- T-phase (P42/nmc) ZrO2 (001) film with 6 layers of metal ions and vacuum on both sides, indexed on a 3.6 × 3.6 × 5.2 Å cell, with 1 NH3 taken up on each face per 26 Å² cell: PBEsol on r2SCAN+rVV10 geometries (remark: not checked against measurements; the film left that phase as it relaxed, and what it became depends on the search) excess energy per surface area (mean of both faces, relative to the crystal and free NH3 at 0 K) 0.658 J/m², energy relative to the bulk monoclinic (P21/c) phase and free NH3 at 0 K 255.5 meV per cation, energy change from the bare film (per NH3 taken up, negative if favorable) -1.123 eV